Calculations on antisite C on the Si sublattice paired with the C self-interstitial in 4H-SiC (4H polytype, charge -1, spin 1/2, on the quasi-cubic site of Si, about Cs symmetry, nucleus: Si with 4 C at 1.88 Å, 2.72 Å from the atom with the most spin, mean of 2 alike) with hybrid DFT (HSE06) yield a site spin magnetisation (Voronoi-cell integration) of 0.030 electrons, a site-projected net spin of s character (PAW sphere) of 0.007 electrons, a local p-channel spin population (PAW-sphere projection) of 0.009 electrons and an atomic d spin population ρ_d (PAW sphere) of 0.004 electrons.
With HSE06 on r²SCAN geometries, we obtain for an O atom (bonded to 1 In and 2 Ga at 1.87 to 2.13 Å) in amorphous In-Ga oxide (In:Ga = 1:2) (defect-free, quenched sample 7) (remark: such values missed their lab check; a learned potential made the glass) a C_Q(¹⁷O) of 3.22 MHz.